First-principles data

1. Zr6ON [R-3], (0001) surface, ending in O over 3 Zr: r2SCAN meta-GGA work function 3.8 eV
2. iridium silicide (Ir3Si4) [Pnma], (100) surface, terminated by a half-occupied layer of Si, with Si and 2 Ir beneath: r2SCAN meta-GGA work function 4.9 eV
3. Y2RhSi3 [P63/mmc], (0001) surface, ending in 4 Y over Rh: r2SCAN meta-GGA work function 3.6 eV
4. (001)-oriented intermetallic La5Co2 surface [C2/c], La-terminated, with La and Co beneath: r2SCAN meta-GGA work function 2.8 eV
5. (111)-oriented intermetallic DyPd2Sn surface [Fm-3m], terminated by a half-occupied layer of Sn, with Pd beneath: r2SCAN meta-GGA work function 4.5 eV
6. yttrium rhodium oxide (YRh3O6) [Cmmm], (001) surface, Rh2O2-terminated, with YRhO4 beneath: r2SCAN meta-GGA work function 4.2 eV
7. (110)-oriented intermetallic MnIr5Al4 surface [P4/mmm], MnIr5Al4-terminated, with MnIr5Al4 beneath: r2SCAN meta-GGA work function 5.0 eV
8. tungsten nickel boride (W3NiB3) [Cmcm], (130) surface, terminated by 2 B, with W2B beneath: r2SCAN meta-GGA work function 5.0 eV
9. Cu2ZnGeTe4 [I-4], (001) surface, ending in half a plane of Te over CuGe: r2SCAN+rVV10 work function 5.6 eV
10. Ta3Cr3C [Fd-3m], (111) surface, ending in 3 Cr over 3 Ta: r2SCAN meta-GGA work function 4.5 eV
11. RhSn2 [I4/mcm], (101) surface, ending in Sn over Rh: r2SCAN meta-GGA work function 4.4 eV
12. (0001)-oriented intermetallic Pt3CuAg2 surface [P-3m1], Pt-terminated, with Ag, Pt and Cu beneath: r2SCAN meta-GGA work function 5.8 eV
13. (20-1)-oriented Cu2CdSnSeS3 surface [Cm], CdSnS2-terminated, with Cu2SeS beneath: r2SCAN meta-GGA work function 5.1 eV
14. vanadium silicide (V6Si5) [Ibam], (110) surface, Si-terminated, with Si and Si beneath: r2SCAN meta-GGA work function 4.9 eV
15. VWMo2 [Fm-3m], (100) surface, ending in 2 Mo over VW: r2SCAN meta-GGA work function 3.9 eV
16. (011)-oriented intermetallic BaAg2GaSn surface [Imm2], terminated by a half-occupied layer of Ba, with Ag beneath: r2SCAN meta-GGA work function 2.5 eV